Computed values

Formula	Space group	Method	mh* (harmonic average over directions) [m0]
InAl3GaBP6	Cm	r2SCAN-L	0.326
SiGe3S4	C2	r2SCAN+D3(BJ)	0.280